DFT results

1. ScLa3 (P63/mmc, hexagonal): PET-OMat-S (machine-learned potential) enthalpy of formation 0.06 eV/atom
2. Ir2WMoO8 (P-1, triclinic): TPSS (remark: doubtful: it includes the strain energy of another functional's geometry) enthalpy of formation -1.29 eV/atom
3. Li2TaNbO6 (R3): SevenNet-l3i5 (machine-learned potential) enthalpy of formation -2.59 eV/atom
4. Hf2SiSn (P21/m): DFT-PBE (remark: doubtful: it includes the strain energy of another functional's geometry) enthalpy of formation -0.48 eV/atom